Calculated properties

Q: What does HSE06 on r2SCAN geometries give for an H on metal at an O vacancy holding two H (charge +2) in amorphous oxide of In and Ga in the atomic ratio 2:1 (remark: such values missed their lab check, which had only other elements; a learned potential made the glass; some sites include a lasting rearrangement of the glass)?
A: The absolute ²H quadrupole coupling constant C_Q, averaged over 8 sites is 0.056 MHz, the ²H C_Q magnitude (min. of 8 sites) is 0.032 MHz, the highest absolute value of C_Q(²H) across 8 sites is 0.081 MHz and the site-to-site variation in the absolute ²H quadrupole coupling constant C_Q (1σ, 8 sites) is 0.019 MHz.

Task: estimate the rev-vdW-DF2 result for Ru(dmbd)(CO)3 adsorbed on Al-terminated RuAl(100) precovered with 1.9 CH3CH(CH2)CH3 per nm² (1.61 nm² cell, dmbd: 2,3-dimethylbutadiene) (remark: this method missed its lab check on clean surfaces).
Answer: chemisorption or physisorption energy (negative if bound) -1.46 eV and weakening of adsorption relative to the clean surface (positive if weaker) -0.17 eV

Q: What does RPBE//r2SCAN+rVV10 give for the reaction O-SiMe(NMe2)2* + H2O → O-SiMe(NMe2)(OH)* + HNMe2 (co-reactant's ligand exchange; following O-H* + SiMe(NMe2)3 → O-SiMe(NMe2)2* + HNMe2; the grafted Si is bonded to one O of the surface) on (101) surface of α-cristobalite SiO$_{2}$ with 4.9 Q³ silanols per nm² (simulation cell of area 1.63 nm²) (remark: not checked against measurements)?
A: The reactant adsorption energy (negative if bound) is -0.33 eV, the reaction energy with reactants and products at infinite separation is -0.50 eV and the ΔE$_{rxn}$ (separated reactants → separated products, best site found) is -0.79 eV.

Task: estimate the r2SCAN result for an O vacancy near the interface of Al2O3 on cation-terminated In0.5Ga0.5As(001) (2.0 Å into the amorphous Al2O3 from interface 1, the upper cation-terminated (001) face of In0.5Ga0.5As against Al2O3, total charge 0, reaction: the O vacancy + H2 → 2 H on its cations) (remark: one path at one site in one model; not checked against measurements).
Answer: forward energy barrier 0.66 eV, E$_{TS}$ − E$_{FS}$ 1.79 eV and ΔE = E$_{final}$ − E$_{initial}$ -1.13 eV